r²SCAN+rVV10 predicts that LiCs2AsBr6 (Fm-3m, cubic) has an occupied Br 4p band center relative to the valence band maximum of -1.48 eV. r²SCAN gives Zn2PdTi (F-43m, cubic) an interband ε_2 at 3 eV of 13 and an interband ε_2 at 5 eV of 10.